HSE06 run on gallium arsenide, antisite Ga on the As sublattice, charge +1, spin 3/2, about Td symmetry, nucleus: As with 4 Ga at 2.45 Å, 6.95 Å from the atom with the most spin, mean of 12 alike (remark: the ground state is unsure; the isotropic part lacks core polarization; in a test radical the isotropic part was over 25% off the all-electron value) finished: ⁷⁵As principal hyperfine coupling constant of smallest magnitude = -0.09 MHz, arsenic-75 hyperfine tensor eigenvalue with the middle absolute value = -0.10 MHz, ⁷⁵As principal hyperfine coupling constant of largest magnitude = 1.17 MHz